Simulation summary

CrRh5Pd2 [I4/mmm] / r2SCAN / magnetisation: 0.051 T / spin polarisation at Fermi level: 33 %
Pd9PtSn2 [P4/mmm, no. 123] / r2SCAN / reflectance (450 nm): 59 % / reflectance (550 nm): 62 % / reflectance (633 nm): 65 % / reflectance (650 nm): 65 %
AgCrHfS4 [Cm] / r2SCAN / hole mass (at 13° from the normal to the ab plane): 0.38 m_e / hole mass (along b): 1.2 m_e / hole mass (at 13° from a): 1.8 m_e
beta-MoB2 [R-3m] / r2SCAN / mean Bader basin volume (Mo): 12.1 Å³ / mean Bader basin volume (B): 7.6 Å³